{"compound": "Co(VO)2(PO4)2", "space_group": "No. 14", "method": "r2SCAN+U", "3d-projected electron count per Co site in the occupied bands": 7.1, "VBM-referenced center of mass of the occupied Co 3d partial DOS [eV]": -3.16, "3d-projected electron count per V site in the occupied bands": 3.0, "VBM-referenced center of mass of the occupied V 3d partial DOS [eV]": -3.49, "3p-projected electron count per P site in the occupied bands": 1.0, "VBM-referenced center of mass of the occupied P 3p partial DOS [eV]": -6.42}
{"compound": "CaSn(CO3)2", "space_group": "No. 148", "method": "r2SCAN", "energy separation between the two highest valence bands [eV]": 0.98}
{"compound": "CaCu", "space_group": "R-3m", "method": "r2SCAN+rVV10", "partial DOS of Ca 3d states at E_F per eV and Ca atom": 0.47, "partial DOS of Cu 3d states at E_F per eV and Cu atom": 0.063}
{"compound": "YNi2Al10", "space_group": "No. 63", "method": "r2SCAN", "width of the energy range where the principal components of Re ε differ in sign [eV]": 0.00, "average imaginary part of the interband relative permittivity (800–2500 nm)": 69}